Calculated properties

LDA on r2SCAN+rVV10 geometries predicts that a freestanding (100)-oriented Hf0.5Zr0.5O2 thin film 6 cation layers thick, cut from the ferroelectric orthorhombic Pca2_1 phase (polar axis c, Hf and Zr in alternate planes, 1×2 cell, bare, doped with 2 Gd for Hf and 1 O vacancy per 51 Å² cell, dopants in the outermost cation layer at the face with the lower vacuum level before doping) (remark: not checked against measurements; the doped film is only metastable) has a solution energy (taking up bixbyite Gd2O3 and giving off monoclinic HfO2) of -0.155 eV per Gd and a change on doping in the vacuum-level step (face with the higher vacuum level before doping minus face with the lower vacuum level before doping) of 1.25 eV.